Computed values

When Cd$_{2}$SO [Pmc2$_{1}$] is calculated with WC, the mixing enthalpy with respect to P63mc CdS and P63mc CdO is 28.09 meV per atom.
We ran LDA on Cd$_{4}$S$_{3}$O [Cm] and found that its mixing enthalpy with respect to P63mc CdS and P63mc CdO is 50.73 meV per atom.